formula & space group & system & method & remark & result \\
\hline
NbMo & Cmmm & - & PBE & without LO-TO splitting & maximum zone-center phonon frequency (no LO-TO splitting) 241 cm-1 \\
Sn3PtS6Se2 & Cm & P = 1 GPa & PBE+D3(BJ) & - & cell volume per atom 21.4 Å3/atom \\
InAl3O6 & R3 & (0001) plane strained biaxially by +2% & PBEsol & - & cell volume per atom 9.7 Å3/atom \\
HgBr2 & P42/nmc & -3% equibiaxial strain in (001), other strain components zero & rev-vdW-DF2 & without LO-TO splitting & maximum zone-center phonon frequency (no LO-TO splitting) 174 cm-1 \\
Cd2Hg2STe3 & Pm & - & PW91 & - & cell volume per atom 33.8 Å3/atom \\
Si2CN4 & Aea2 & +2% equibiaxial strain in (001), other strain components zero & PBEsol & doubtful & orientationally averaged effective hole mass (harmonic average) 1.918 m_e \\
post-perovskite CaIrO3 & - & (001) plane strained biaxially by -0.8% & PBE & - & density of states N(E) averaged over approximately EF ± 0.2 eV 0.671 states/eV per atom; maximum atom-resolved spin moment 0.000 μB \\
PdNi2ZnSb4 & P2/m & (100) plane strained biaxially by -3% & PBE & - & longest Zn bond length in the first coordination shell 2.830 Å; relative change in the (100) interplanar spacing 3.090 % \\
RhCu3Al8 & C2 & (001) plane strained biaxially by -1.2% & LDA & - & a 7.507 Å; cell length b 5.901 Å; unit cell dimension c 7.908 Å; density ρ 4.943 g/cc; nearest-neighbor distance averaged over all atoms 2.459 Å; distance from aluminum to the closest atom in its first coordination shell 2.495 Å \\
NbMoC2 & Pmm2 & (001) plane strained biaxially by -0.5% & PBEsol & - & cell volume per atom 10.7 Å3/atom \\
NiMn2Se4 & Fd-3m & uniaxial strain ε = +1.5% along [001] & SevenNet-0 (machine-learned potential) & - & strain energy 0.843 meV atom⁻¹; uniaxial stress σ (positive in tension) 1.002 GPa \\
Cs2ZrF4I2 & P4/mmm & - & vdW-DF-C09 & doubtful: it includes the strain energy of another functional's geometry & E_form -2.64 eV per atom \\